Simulation summary

compound & symmetry & system & method & remark & result \\
\hline
antiperovskite Mn$_{3}$HgN & - & - & MS2 & not the ground state & DOS near E$_{F}$ (about ±0.2 eV) 0.416 states/eV per atom; spin polarisation near the Fermi level -57.58 %; maximum atom-resolved spin moment 3.400 μ_B \\
Pt3Te5Se & R3 & - & vdW-DF-cx & doubtful & DOS near E$_{F}$ (about ±0.2 eV) 0.418 states/eV per atom \\
FeRhCoSi & F-43m & uniaxially strained by +2% along [001], zero transverse strain & DFT-PBEsol & - & DOS near E$_{F}$ (about ±0.2 eV) 1.335 states/eV per atom; average electron speed at the Fermi level 2.051 10⁵ m/s; spin polarisation near the Fermi level -69.35 %; maximum atom-resolved spin moment 2.876 μ_B; E(ε) − E(0) 2.078 meV atom⁻¹; tension-positive uniaxial stress 3.334 GPa \\
ZrVC & Cmmm & on the lattice of TiVC & AM05 & - & DOS near E$_{F}$ (about ±0.2 eV) 0.542 states/eV per atom \\
MgTiRuIr & F-43m & +2% isotropic strain within the (111) plane & DFT-HSE06 & - & DOS near E$_{F}$ (about ±0.2 eV) 0.491 states/eV per atom; average electron speed at the Fermi level 6.047 10⁵ m/s; E(ε) − E(0) 12.05 meV atom⁻¹; direction-averaged in-plane stress σ$_{ip}$ (positive for tension) 6.532 GPa \\
ZrV4Hf & F-43m & - & optB88-vdW & - & DOS near E$_{F}$ (about ±0.2 eV) 2.006 states/eV per atom \\
Pt$_{5}$Pd & P4/mmm & - & DFT-PBEsol & - & DOS near E$_{F}$ (about ±0.2 eV) 1.767 states/eV per atom; free-carrier plasma energy averaged over all directions 7.675 eV; intraband plasma energy for polarisation parallel to the basal plane 7.901 eV; ħω_p,c 7.203 eV; ρ$_{0λ}$ averaged over transport directions 4.116 10⁻¹⁶ Ω m²; basal-plane resistivity scaling figure of merit (ρ$_{0λ}$) 3.820 10⁻¹⁶ Ω m² \\
TaMoSi$_{3}$C$_{5}$ & R3m & - & LAK & - & DOS near E$_{F}$ (about ±0.2 eV) 0.329 states/eV per atom \\